According to r²SCAN+rVV10, the reaction O-HfCl3* + tBuOH → O-HfCl2(OtBu)* + HCl (co-reactant's ligand exchange; following O-H* + HfCl4 → O-HfCl3* + HCl; the grafted Hf is bonded to one O and one OH of the surface) on low-cristobalite SiO₂(101) with 4.9 single silanol groups per square nanometre (surface cell area 1.63 nm²) has a Hf-O bond length of the newly formed bond in the product of 1.93 Å.
At the r²SCAN+rVV10 level, the reaction Hf(OtBu)4 → Hf(OtBu)3* + OtBu* (Hf(OtBu)4 = tetrakis(tert-butoxo)hafnium) on a-Ta₂O₅ with an OH site density of 4.7 sites/nm² (1.27 nm² surface unit cell) (remark: one patch of a glass that a learned potential made; the slab has a lower form) shows a length of the new Hf-O bond in the product of 2.32 Å and a length of the new O-Ta bond in the product of 1.88 Å.
At the r²SCAN+rVV10 level, the reaction HfCp(NMe2)3 → Hf(C5H5)(NMe2)2* + NMe2* (HfCp(NMe2)3 = (cyclopentadienyl)tris(dimethylamido)hafnium) on a-TiO₂ with an OH site density of 4.1 sites/nm² (1.46 nm² surface unit cell) (remark: one patch of a glass that a learned potential made) shows a length of the new Hf-O bond in the product of 2.07 Å and a length of the new N-Ti bond in the product of 1.91 Å.
According to r²SCAN+rVV10, the reaction O-H* + HfI4 → O-HfI3* + HI on amorphous MoO3 with 4.1 OH per nm² (a model of molybdenum's native oxide) (1.46 nm² cell) (remark: a structure isn't fully relaxed; one patch of a glass that a learned potential made) has a length of the new Hf-O bond in the product of 1.99 Å.
According to r²SCAN+rVV10, the reaction O-H* + Hf(NO3)4 → O-Hf(NO3)3* + HNO3 on TiN(111) terminated by a full O overlayer where the next N plane would sit, with one H per three O (0.93 nm² surface unit cell) has a length of the new Hf-O bond in the product of 2.23 Å.
At the r²SCAN+rVV10 level, the reaction (O)2Hf(NMe2)2* + H2O → (O)2Hf(NMe2)(OH)* + HNMe2 (co-reactant's ligand exchange; following O-H* + Hf(NMe2)4 → O-Hf(NMe2)3* + HNMe2 and then O-H* + O-Hf(NMe2)3* → (O)2Hf(NMe2)2* + HNMe2; the grafted Hf is bonded to four O of the surface) on hydroxylated monoclinic HfO₂(-111) surface with terminal and bridging OH densities of 2.3 and 2.3 nm⁻², respectively (surface cell area 1.31 nm²) shows a Hf-O bond length of the newly formed bond in the product of 1.94 Å.
According to r²SCAN+rVV10, the reaction O-H* + HfCp2Cl2 → O-Hf(C5H5)2Cl* + HCl (HfCp2Cl2 = dichlorobis(cyclopentadienyl)hafnium) on native oxide of tungsten, modeled as amorphous WO₃ with 4.1 OH per nm² (1.46 nm² surface unit cell) (remark: a structure isn't fully relaxed; one patch of a glass that a learned potential made) has a length of the new Hf-O bond in the product of 2.07 Å.
According to r²SCAN+rVV10, the reaction Hf(NMe2)4 → Hf(NMe2)3* + NMe2* (dissociative adsorption) on bare hexagonal La2O3(0001) (1.20 nm² cell) has a Hf-O bond length of the newly formed bond in the product of 1.95 Å and a N-La bond length of the newly formed bond in the product of 2.53 Å.
According to r²SCAN+rVV10, the reaction O-H* + HfCpCl3 → O-Hf(C5H5)Cl2* + HCl (HfCpCl3 = trichloro(cyclopentadienyl)hafnium) on Cu₂O(100) with 5.6 bridging OH/nm² (model of native copper oxide) (1.43 nm² surface unit cell) has a length of the new Hf-O bond in the product of 1.91 Å.
At the r²SCAN+rVV10 level, the reaction O-H* + HfI4 → O-HfI3* + HI on (0001) surface of β-Si₃N₄ with 6.0 OH and 6.0 NH groups per square nanometre (1.50 nm² surface unit cell) (remark: the slab has a lower form) shows a length of the new Hf-O bond in the product of 1.89 Å.
According to r²SCAN+rVV10, the reaction O-H* + HfCl4 → O-HfCl3* + HCl (first ligand exchange) on GaN(0001), with OH on three in four of the top Ga atoms and H2O on the rest (surface cell area 1.05 nm²) (remark: other bonds change too; the polar slab has an unscreened field) has a Hf-O bond length of the newly formed bond in the product of 2.18 Å.
According to r²SCAN+rVV10, the reaction O-H* + Hf(NEtMe)4 → O-Hf(NEtMe)3* + HNEtMe (first ligand exchange) on hydroxylated α-Al₂O₃ substrate, (0001) face, bridging OH site density 15.3 nm⁻² (surface cell area 1.37 nm²) (remark: other bonds change too) has a Hf-O bond length of the newly formed bond in the product of 2.02 Å.
According to r²SCAN+rVV10, the reaction O-H* + HfCl4 → O-HfCl3* + HCl (first ligand exchange) on Si(111), with one OH on each top Si atom (surface cell area 1.15 nm²) has a Hf-O bond length of the newly formed bond in the product of 1.96 Å.
At the r²SCAN+rVV10 level, the reaction O-H* + Hf(NEtMe)4 → O-Hf(NEtMe)3* + HNEtMe (first ligand exchange) on hydroxylated wurtzite ZnO(10-10), with 3.0 terminal OH, 3.0 bridging OH and 3.0 H2O per nm² (surface cell area 1.34 nm²) shows a Hf-O bond length of the newly formed bond in the product of 2.26 Å.
At the r²SCAN+rVV10 level, the reaction O-H* + HfCp(OMe)3 → O-Hf(OMe)3* + CpH (HfCp(OMe)3 = (cyclopentadienyl)trimethoxohafnium) on m-ZrO₂(-111) hydroxylated with 4.5 bridging OH nm⁻² (1.33 nm² surface unit cell) shows a length of the new Hf-O bond in the product of 1.91 Å.
At the r²SCAN+rVV10 level, the reaction O-H* + Hf(NMe2)4 → O-Hf(NMe2)3* + HNMe2 (first ligand exchange) on germanium (100)-(2×1) surface passivated with one OH and one H per dimer, OH groups in a line on one side of the dimer row (surface cell area 1.28 nm²) shows a Hf-O bond length of the newly formed bond in the product of 1.93 Å.